First-principles data

ion-pair production in the gas phase (e + GaClI2 → GaI2⁺ + Cl⁻ + e) | ωB97M-V//ωB97X-D3(BJ) (remark: not checked against measurements) | thermochemical threshold energy at 0 K 7.80 eV
amorphous In-Ga-Zn-O (In:Ga:Zn = 5:1:6), O atom (bonded to 1 In and 3 Zn; 3.18 Å from the defect) at interstitial H (charge -1; as H on metal; nearest metals Zn at 1.7 Å, Zn at 1.7 Å, Ga at 2.8 Å, Zn at 3.0 Å and In at 3.1 Å) | HSE06 on r²SCAN geometries (remark: such values missed their lab check; a learned potential made the glass; usually not the lowest form at this charge) | quadrupole coupling C_Q of ¹⁷O -2.32 MHz
tetragonal WSi2 [I4/mmm], free-standing 0.39 nm thick (001) film, 3 atomic layers, both faces Si-terminated and cut 1.29 Å above the next W layer, 300 K, current along [010] | PBEsol + non-self-consistent spin-orbit coupling on rescaled r²SCAN geometries (remark: not checked against measurements; a lower magnetic state may have been missed) | ballistic conductance per width 6.46 G₀/nm | ballistic conductance per cross-sectional area 1.28 ×10¹⁵ S/m² | ratio to the bulk's ballistic conductance per area 9.79 | ratio to the bulk's conductivity (at the same constant relaxation time) 6.29
amorphous WO3 with 4.1 × 10¹⁴ OH/cm² (model of W native oxide), tricarbonyl(trimethylenemethane)ruthenium adsorbed on a full inhibitor layer of acetic acid (bound by AcOH + OH* → C2H3O2* + H2O; 3.4 per nm²), 1.46 nm² cell, gas at 10 Pa | transition-state theory on rev-vdW-DF2//r²SCAN+rVV10 (remark: not checked against measurements; one patch of a glass that a learned potential made; with estimated vibrations) | log10 of the equilibrium fractional coverage by the intact molecule, ignoring reactions (250 °C) -9.4